DFT results

Calculations on ScIrZn (Cmcm, no. 63) with DFT (r2SCAN) yield a N(E$_F$) with SOC of 0.54 per eV per atom and an E$_{coh}$ (SOC) of 4.70 eV atom⁻¹.

Calculations on Pd$_2$Au$_3$Zn$_4$ (C2/m, no. 12) with DFT (r2SCAN) yield a N(E$_F$) with SOC of 0.23 per eV per atom.

Calculations on Ba$_3$RhSn$_3$ (C2/m, no. 12) with DFT (r2SCAN) yield a N(E$_F$) with SOC of 0.43 per eV per atom.

Calculations on HoWC$_2$ (Pnma, no. 62) with DFT (r2SCAN) yield a N(E$_F$) with SOC of 0.28 per eV per atom.